With DFT-r2SCAN, we obtain for a self-localized hole in La3CuSiS7 (P6_3, hexagonal) a polaron stabilization energy of 0.19 eV, a height of the level above the top of the valence band of 0.51 eV, a lattice distortion energy of 0.32 eV and a migration barrier of 0.04 eV. With DFT-r2SCAN, we obtain for a small electron polaron in BaZn3Sn4O12 (Im-3, cubic) (remark: no self-trapped carrier was found) a polaron stabilization energy of 0.00 eV. With r2SCAN+rVV10, we obtain for a self-localized hole in defect chalcopyrite ZnAl2Te4 (remark: no self-trapped carrier was found) a polaron stabilization energy of 0.00 eV. With DFT-r2SCAN, we obtain for a small electron polaron in half-Heusler HfNiSn (F-43m, cubic) (remark: no self-trapped carrier was found) a polaron stabilization energy of 0.00 eV.